Computed values

With harmonic transition-state theory on r²SCAN+rVV10//rev-vdW-DF2, we obtain for the reaction Ru(EtCp)(dmpd)* → Ru(EtCp)* + dmpd* on Ru(0001) precovered with 1.3 (EtCp) per nm² (1.59 nm² cell, dmpd: 2,4-dimethylpentadienyl) (remark: the same calculation in rev-vdW-DF2 missed its lab check on clean surfaces' barriers; only an estimate, as no saddle converged; may be too fast, as any rise to the separated fragments isn't counted) a 200 °C forward rate constant, log10(k/s⁻¹) of -9.8, a 300 °C forward rate constant, log10(k/s⁻¹) of -5.7, a 400 °C forward rate constant, log10(k/s⁻¹) of -2.7 and a common logarithm of the reaction probability per surface collision from the gas phase at 300 °C, layer blocking not included of -10.2.
Calculations on splitting of Mo(CO)2(NO)* into co-products Mo(CO)2* and NO* on the (111) face of molybdenum with harmonic transition-state theory on RPBE//rev-vdW-DF2 yield a 200 °C forward rate constant, log10(k/s⁻¹) of 10.7, a 300 °C forward rate constant, log10(k/s⁻¹) of 11.1, a 400 °C forward rate constant, log10(k/s⁻¹) of 11.4 and a log₁₀(k_−1/s⁻¹), reverse step, per site with θ = 1 for each reacting adsorbate, T = 300 °C of 12.2.